Simulation summary

Compound; System; Method; Remark; Electronic energy of the intermediate relative to the separated reactants (adduct) [kJ/mol]; Electronic energy of the second transition state relative to the separated reactants (Sn-O forms, Ge-Sn breaks, O-O breaks and 2 H transfers) [kJ/mol]
aqueous-phase peracetic acid oxidation of the Ge-Sn bond in a Ge(OH)3-SnH3 cluster representing GeSn; 3 further explicit waters, etchant at 1 mol/L, multistep oxidation; ωB97M-V/SMD//B3LYP-D4; this method missed its lab check; -33.6; 33.4